Computed values

Mg7TaO5N3 (P4mm, #99) | r2SCAN+rVV10 | magnetization M 0.00 μB/atom
In3TaF6 (P-31m, #162) | r2SCAN+rVV10 | magnetization M 0.00 μB/atom
Li2CaSi3 (P2/c, #13) | DFT (r2SCAN) | magnetization M 0.00 μB/atom
Y4Ru3Cl2 (I4/mmm, #139) | r2SCAN+rVV10 | magnetization M 0.00 μB/atom